[r2SCAN+U] triclinic W2O13P3(01-1) slab (space group P-1), outermost layer O, subsurface O (out of 3 O), WOP, O, 2 O (out of 3 O) and O: height of occupied surface states above the valence-band maximum (VBM) = 0.53 eV, direction-averaged surface stress (tensile positive) = 0.2 N/m
[r2SCAN+U] NaGe2VO6 (space group C2/c), (100) surface, ending in half a plane of NaV over O: height of occupied surface states above the valence-band maximum (VBM) = 0.46 eV, direction-averaged surface stress (tensile positive) = -3.1 N/m
[r²SCAN] triclinic bismuth tantalate(01-1) slab, outermost layer O, subsurface O and TaO: height of occupied surface states above the valence-band maximum (VBM) = 0.15 eV, direction-averaged surface stress (tensile positive) = -0.5 N/m
[r²SCAN] BaMg2(PO4)2 (space group R-3), (0001) surface, ending in half a plane of Ba over O: height of occupied surface states above the valence-band maximum (VBM) = 0.14 eV, direction-averaged surface stress (tensile positive) = -0.3 N/m
[r²SCAN] cubic YbBa2SbO6(110) slab (space group Fm-3m), outermost layer 2 O, subsurface Ba2YbSbO2: height of occupied surface states above the valence-band maximum (VBM) = 0.18 eV, direction-averaged surface stress (tensile positive) = -0.1 N/m
[r²SCAN] cubic MoZnBa2O6(111) slab (space group Fm-3m), outermost layer half a layer of Zn, subsurface BaO3: height of occupied surface states above the valence-band maximum (VBM) = 0.22 eV, direction-averaged surface stress (tensile positive) = -0.7 N/m
[r²SCAN] Ba(NO3)Cl (space group Pnma), (100) surface, ending in Ba over O: height of occupied surface states above the valence-band maximum (VBM) = 0.33 eV, direction-averaged surface stress (tensile positive) = 0.4 N/m
[r2SCAN+U] monoclinic Ni3Mo2O11Te(110) slab (space group C2/m), outermost layer O, subsurface Ni, O (out of MoO2), MoO (out of MoO2), O and O: height of occupied surface states above the valence-band maximum (VBM) = 0.12 eV, direction-averaged surface stress (tensile positive) = 0.8 N/m
[r2SCAN+rVV10] monoclinic Bi3AsSe3(001) slab (space group P21/m), outermost layer Se, subsurface BiAs: height of occupied surface states above the valence-band maximum (VBM) = 0.17 eV, direction-averaged surface stress (tensile positive) = -0.1 N/m
[r2SCAN+rVV10] cubic cesium hexachlorogermanate (Cs2GeCl6) (space group Fm-3m), (331) slab, outermost layer 2 Cl, subsurface CsCl: height of occupied surface states above the valence-band maximum (VBM) = 0.25 eV, direction-averaged surface stress (tensile positive) = 0.0 N/m
[r²SCAN] orthorhombic yttrium indium oxide (YInO3) (space group Pnma), (001) slab, outermost layer 2 O, subsurface O: height of occupied surface states above the valence-band maximum (VBM) = 0.21 eV, offset of the empty surface band minimum below the bulk CBM = 0.70 eV, direction-averaged surface stress (tensile positive) = 2.4 N/m
[r2SCAN+rVV10] monoclinic Ba2Sb3(010) slab (space group P21/c), outermost layer Sb, subsurface Sb (out of BaSb), Ba (out of BaSb) and Sb: height of occupied surface states above the valence-band maximum (VBM) = 0.28 eV, direction-averaged surface stress (tensile positive) = 0.8 N/m